{"formula": "orthorhombic Nb₃TaCN₃", "sg": "Pmm2", "case": "-0.5% uniaxial strain along [001]", "xc": "PET-OMAD-S (machine-learned potential)", "energy relative to the unstrained cell [meV/atom]": 0.373, "uniaxial stress, positive in tension [GPa]": -2.242}
{"formula": "sapphire (Al₂O₃)", "case": "-3.6% biaxial strain in the (0001) plane, other dimensions held", "xc": "rigid-ion Morse (force field)", "energy relative to the unstrained cell [meV/atom]": 50.42, "mean in-plane stress, positive in tension [GPa]": -29.12}
{"formula": "monoclinic Tl₃AsSe₂S", "sg": "Cm", "case": "-1.6% uniaxial strain along [001]", "xc": "PET-OMAD-S (machine-learned potential)", "energy relative to the unstrained cell [meV/atom]": 0.439, "uniaxial stress, positive in tension [GPa]": -0.284}
{"formula": "monoclinic ordered Hf₀.₅Zr₀.₅S₂", "sg": "C2/m", "case": "+0.5% biaxial strain in the (100) plane", "xc": "PET-OMat-S+D3(BJ) (machine-learned potential)", "energy relative to the unstrained cell [meV/atom]": 0.503, "mean in-plane stress, positive in tension [GPa]": 0.764}
{"formula": "InSb", "case": "+0.5% uniaxial strain along [111]", "xc": "PBE+D3", "energy relative to the unstrained cell [meV/atom]": 0.166, "uniaxial stress, positive in tension [GPa]": 0.313}
{"formula": "orthorhombic HgCdPCl", "sg": "Pmm2", "case": "+1.2% biaxial strain in the (010) plane", "xc": "PBE+D3(BJ)", "energy relative to the unstrained cell [meV/atom]": 1.547, "mean in-plane stress, positive in tension [GPa]": 0.736}
{"formula": "rhombohedral ordered Sc₀.₈In₀.₂N", "sg": "R-3m", "case": "-1% biaxial strain in the (0001) plane", "xc": "LDA", "energy relative to the unstrained cell [meV/atom]": 3.738, "mean in-plane stress, positive in tension [GPa]": -5.160}
{"formula": "cubic Ga₂IrLi", "sg": "Fm-3m", "case": "+3% biaxial strain in the (001) plane", "xc": "SevenNet-0 (machine-learned potential)", "energy relative to the unstrained cell [meV/atom]": -1.215, "mean in-plane stress, positive in tension [GPa]": -0.190}
{"formula": "tetragonal In₂CdSe₄", "sg": "I-42m", "case": "+2.4% biaxial strain in the (001) plane", "xc": "MACE-MPA-0 (machine-learned potential)", "energy relative to the unstrained cell [meV/atom]": 4.231, "mean in-plane stress, positive in tension [GPa]": 0.908}
{"formula": "Ag5NiSn2", "sg": "Pmm2", "case": "+2% uniaxial strain along [100]", "xc": "LDA", "remark": "doubtful", "energy relative to the unstrained cell [meV/atom]": 2.488}
{"formula": "cubic Ni₃CoSi₈", "sg": "Pm-3m", "case": "+1.6% biaxial strain in the (110) plane", "xc": "PBEsol", "energy relative to the unstrained cell [meV/atom]": 6.200, "mean in-plane stress, positive in tension [GPa]": 4.821}
{"formula": "trigonal Ru₂Nb₃Ta₃C₄", "sg": "P-3m1", "case": "+2% uniaxial strain along [1-100]", "xc": "MACE-MPA-0 (machine-learned potential)", "energy relative to the unstrained cell [meV/atom]": 4.952, "uniaxial stress, positive in tension [GPa]": 6.067}